AuBrRb₂ (P4/mmm) / GGA-PBEsol / elastic stiffness constant C13 9.24 GPa / elastic stiffness constant C33 32.64 GPa / elastic stiffness constant C44 9.50 GPa / Poisson's ratio (Voigt–Reuss–Hill average) 0.248 / polycrystalline longitudinal elastic wave velocity v_l 2.313 km/s / transverse sound velocity v_t of the polycrystalline aggregate 1.339 km/s
Mo₂NbV (P4/mmm) / HSE06 / elastic stiffness constant C13 159.2 GPa / elastic stiffness constant C33 403.3 GPa / elastic stiffness constant C44 35.90 GPa / Poisson's ratio (Voigt–Reuss–Hill average) 0.380 / polycrystalline longitudinal elastic wave velocity v_l 5.972 km/s / transverse sound velocity v_t of the polycrystalline aggregate 2.630 km/s
TiCuAl2 (P4/mmm) / GGA-PBEsol / elastic stiffness constant C13 90.17 GPa / elastic stiffness constant C33 190.6 GPa / elastic stiffness constant C44 103.2 GPa / Poisson's ratio (Voigt–Reuss–Hill average) 0.235 / polycrystalline longitudinal elastic wave velocity v_l 6.983 km/s / transverse sound velocity v_t of the polycrystalline aggregate 4.107 km/s
InS₂Tl (R3m) / r²SCAN / elastic stiffness constant C13 29.91 GPa / elastic stiffness constant C33 91.75 GPa / elastic stiffness constant C44 21.01 GPa / Poisson's ratio (Voigt–Reuss–Hill average) 0.297 / polycrystalline longitudinal elastic wave velocity v_l 3.591 km/s / transverse sound velocity v_t of the polycrystalline aggregate 1.931 km/s
ordered Mg₀.₅Zn₀.₅Pd (P4/mmm) / GGA-PBEsol / elastic stiffness constant C13 118.1 GPa / elastic stiffness constant C33 143.9 GPa / elastic stiffness constant C44 80.49 GPa / orientationally averaged unscreened plasma frequency 6.801 eV / in-plane Drude plasma frequency 6.020 eV / unscreened plasma frequency along c 8.141 eV
TaZr2 (P6/mmm) / GGA-PBEsol / elastic stiffness constant C13 67.55 GPa / elastic stiffness constant C33 280.2 GPa / elastic stiffness constant C44 24.28 GPa / Poisson's ratio (Voigt–Reuss–Hill average) 0.370 / polycrystalline longitudinal elastic wave velocity v_l 4.256 km/s / transverse sound velocity v_t of the polycrystalline aggregate 1.933 km/s
C₅Mo₂TiW₂ (P3m1) / GGA-PBEsol / elastic stiffness constant C13 165.9 GPa / elastic stiffness constant C33 841.2 GPa / elastic stiffness constant C44 164.9 GPa / highest spin moment of any atom 0.329 μ_B / Poisson's ratio (Voigt–Reuss–Hill average) 0.256 / polycrystalline longitudinal elastic wave velocity v_l 7.581 km/s
Co₂NbRh (P4/mmm) / GGA-PBEsol / elastic stiffness constant C13 189.8 GPa / elastic stiffness constant C33 405.4 GPa / elastic stiffness constant C44 189.3 GPa / Poisson's ratio (Voigt–Reuss–Hill average) 0.265 / polycrystalline longitudinal elastic wave velocity v_l 6.681 km/s / transverse sound velocity v_t of the polycrystalline aggregate 3.776 km/s
MgScSe₂ (P4/mmm) / GGA-PBEsol / elastic stiffness constant C13 30.21 GPa / elastic stiffness constant C33 153.2 GPa / elastic stiffness constant C44 24.46 GPa / orientationally averaged unscreened plasma frequency 4.566 eV / in-plane Drude plasma frequency 4.713 eV / unscreened plasma frequency along c 4.259 eV
CsKMg2As2 (P4mm) / GGA-PBEsol / elastic stiffness constant C13 12.71 GPa / elastic stiffness constant C33 24.13 GPa / elastic stiffness constant C44 9.61 GPa / Poisson's ratio (Voigt–Reuss–Hill average) 0.223 / polycrystalline longitudinal elastic wave velocity v_l 3.433 km/s / transverse sound velocity v_t of the polycrystalline aggregate 2.050 km/s
ordered Al₀.₆Ga₀.₄As (R3m) / r²SCAN / elastic stiffness constant C13 35.20 GPa / elastic stiffness constant C33 153.0 GPa / elastic stiffness constant C44 40.57 GPa / Poisson's ratio (Voigt–Reuss–Hill average) 0.244 / Vickers hardness predicted by an empirical model 6.936 GPa / polycrystalline longitudinal elastic wave velocity v_l 5.602 km/s
Ga₆InP₇ (R3m) / GGA-PBEsol / elastic stiffness constant C13 40.06 GPa / elastic stiffness constant C33 168.2 GPa / elastic stiffness constant C44 42.75 GPa / Poisson's ratio (Voigt–Reuss–Hill average) 0.251 / Vickers hardness predicted by an empirical model 7.332 GPa / polycrystalline longitudinal elastic wave velocity v_l 5.846 km/s
BeKSb (P-6m2) / HSE06 / elastic stiffness constant C13 5.48 GPa / elastic stiffness constant C33 48.72 GPa / elastic stiffness constant C44 12.95 GPa / Poisson's ratio (Voigt–Reuss–Hill average) 0.208 / polycrystalline longitudinal elastic wave velocity v_l 4.399 km/s / transverse sound velocity v_t of the polycrystalline aggregate 2.671 km/s
ScPd2Ag (P4/mmm) / GGA-PBEsol / elastic stiffness constant C13 126.2 GPa / elastic stiffness constant C33 213.6 GPa / elastic stiffness constant C44 75.50 GPa / Poisson's ratio (Voigt–Reuss–Hill average) 0.322 / polycrystalline longitudinal elastic wave velocity v_l 4.931 km/s / transverse sound velocity v_t of the polycrystalline aggregate 2.529 km/s
Br₂IK (P6₃/mmc) / HISS / elastic stiffness constant C13 8.17 GPa / elastic stiffness constant C33 22.29 GPa / elastic stiffness constant C44 0.43 GPa / Poisson's ratio (Voigt–Reuss–Hill average) 0.427
Pd₂SnTi (I4/mmm) / r²SCAN / elastic stiffness constant C13 155.6 GPa / elastic stiffness constant C33 184.0 GPa / elastic stiffness constant C44 68.24 GPa / orientationally averaged unscreened plasma frequency 3.143 eV / in-plane Drude plasma frequency 3.113 eV / unscreened plasma frequency along c 3.203 eV
Ag₂Ba₂Br₂SeTe (P4mm) / HISS+SOC / elastic stiffness constant C13 25.93 GPa / elastic stiffness constant C33 40.68 GPa / elastic stiffness constant C44 14.14 GPa / Poisson's ratio (Voigt–Reuss–Hill average) 0.323 / polycrystalline longitudinal elastic wave velocity v_l 2.925 km/s / transverse sound velocity v_t of the polycrystalline aggregate 1.496 km/s
CGaHf₂ (R-3m) / GGA-PBEsol / elastic stiffness constant C13 76.54 GPa / elastic stiffness constant C33 251.0 GPa / elastic stiffness constant C44 94.73 GPa / Poisson's ratio (Voigt–Reuss–Hill average) 0.222 / polycrystalline longitudinal elastic wave velocity v_l 4.938 km/s / transverse sound velocity v_t of the polycrystalline aggregate 2.952 km/s
HgZn4S5 (I-4m2) / HSE06 / elastic stiffness constant C13 59.68 GPa / elastic stiffness constant C33 97.85 GPa / elastic stiffness constant C44 41.40 GPa / Poisson's ratio (Voigt–Reuss–Hill average) 0.316 / polycrystalline longitudinal elastic wave velocity v_l 4.770 km/s / transverse sound velocity v_t of the polycrystalline aggregate 2.476 km/s
Ag₂Cl₄Zn (I-42m) / r²SCAN / elastic stiffness constant C13 13.09 GPa / elastic stiffness constant C33 15.39 GPa / elastic stiffness constant C44 4.07 GPa / Poisson's ratio (Voigt–Reuss–Hill average) 0.431 / polycrystalline longitudinal elastic wave velocity v_l 2.012 km/s / transverse sound velocity v_t of the polycrystalline aggregate 0.699 km/s
Be₃CdSeTe₃ (R3m) / GGA-PBEsol / elastic stiffness constant C13 31.24 GPa / elastic stiffness constant C33 128.3 GPa / elastic stiffness constant C44 25.52 GPa / Poisson's ratio (Voigt–Reuss–Hill average) 0.272 / polycrystalline longitudinal elastic wave velocity v_l 4.225 km/s / transverse sound velocity v_t of the polycrystalline aggregate 2.365 km/s
Ba2AgCu (R3m) / HISS / elastic stiffness constant C13 7.55 GPa / elastic stiffness constant C33 20.65 GPa / elastic stiffness constant C44 4.70 GPa / Poisson's ratio (Voigt–Reuss–Hill average) 0.297 / polycrystalline longitudinal elastic wave velocity v_l 2.376 km/s / transverse sound velocity v_t of the polycrystalline aggregate 1.277 km/s
ordered In₀.₅Ga₀.₅S (R3m) / HSE06+D3(BJ) / elastic stiffness constant C13 14.67 GPa / elastic stiffness constant C33 46.41 GPa / elastic stiffness constant C44 13.53 GPa / Poisson's ratio (Voigt–Reuss–Hill average) 0.251
Ba₂SrZn (P4/mmm) / GGA-PBEsol / elastic stiffness constant C13 8.79 GPa / elastic stiffness constant C33 21.47 GPa / elastic stiffness constant C44 11.03 GPa / orientationally averaged unscreened plasma frequency 3.015 eV / in-plane Drude plasma frequency 3.205 eV / unscreened plasma frequency along c 2.594 eV
MgSe₃Zn₂ (P3m1) / GGA-PBEsol / elastic stiffness constant C13 36.48 GPa / elastic stiffness constant C33 103.7 GPa / elastic stiffness constant C44 17.68 GPa / Poisson's ratio (Voigt–Reuss–Hill average) 0.330 / polycrystalline longitudinal elastic wave velocity v_l 4.362 km/s / transverse sound velocity v_t of the polycrystalline aggregate 2.196 km/s
ordered Cd₀.₈Mg₀.₂Te (I-4m2) / GGA-PBEsol / elastic stiffness constant C13 34.59 GPa / elastic stiffness constant C33 50.42 GPa / elastic stiffness constant C44 18.81 GPa / Poisson's ratio (Voigt–Reuss–Hill average) 0.348 / polycrystalline longitudinal elastic wave velocity v_l 3.275 km/s / transverse sound velocity v_t of the polycrystalline aggregate 1.580 km/s
CrF₆Pb (R-3) / GGA-PBEsol / elastic stiffness constant C13 8.88 GPa / elastic stiffness constant C33 34.46 GPa / elastic stiffness constant C44 20.89 GPa / highest spin moment of any atom 1.716 μ_B / Poisson's ratio (Voigt–Reuss–Hill average) 0.128 / polycrystalline longitudinal elastic wave velocity v_l 2.177 km/s
Fe₅W₃ (R32) / HSE06 / elastic stiffness constant C13 166.3 GPa / elastic stiffness constant C33 254.0 GPa / elastic stiffness constant C44 122.1 GPa / highest spin moment of any atom 3.022 μ_B / Poisson's ratio (Voigt–Reuss–Hill average) 0.332 / polycrystalline longitudinal elastic wave velocity v_l 4.736 km/s
ordered Hf₀.₅Zr₀.₅Ge (R-3m) / GGA-PBEsol / elastic stiffness constant C13 106.3 GPa / elastic stiffness constant C33 152.3 GPa / elastic stiffness constant C44 93.38 GPa / orientationally averaged unscreened plasma frequency 2.700 eV / in-plane Drude plasma frequency 2.648 eV / unscreened plasma frequency along c 2.800 eV
BeCd₃Te₅Zn (R3m) / GGA-PBEsol / elastic stiffness constant C13 30.39 GPa / elastic stiffness constant C33 86.34 GPa / elastic stiffness constant C44 15.61 GPa / Poisson's ratio (Voigt–Reuss–Hill average) 0.328 / polycrystalline longitudinal elastic wave velocity v_l 3.448 km/s / transverse sound velocity v_t of the polycrystalline aggregate 1.746 km/s
AgI₅Li₄ (R3m) / GGA-PBEsol / elastic stiffness constant C13 13.28 GPa / elastic stiffness constant C33 26.58 GPa / elastic stiffness constant C44 4.44 GPa / Poisson's ratio (Voigt–Reuss–Hill average) 0.375 / polycrystalline longitudinal elastic wave velocity v_l 2.499 km/s / transverse sound velocity v_t of the polycrystalline aggregate 1.118 km/s
Au₂InNi (I-4m2) / GGA-PBEsol / elastic stiffness constant C13 139.8 GPa / elastic stiffness constant C33 184.7 GPa / elastic stiffness constant C44 37.27 GPa / orientationally averaged unscreened plasma frequency 6.291 eV / in-plane Drude plasma frequency 5.619 eV / unscreened plasma frequency along c 7.455 eV